DFT results

Within r2SCAN+rVV10, a H adatom on Pt(111) (remark: the program warned about an electronic state) is found to have a distance to the nearest Pt atom (at the easiest hop's saddle) of 1.77 Å, a height above the clean surface's outermost atom (at the easiest hop's saddle) of 1.00 Å, a Bader charge (at the easiest hop's saddle) of -0.02 e and a magnitude of its Hirshfeld spin moment (at the easiest hop's saddle) of 0.00 μB.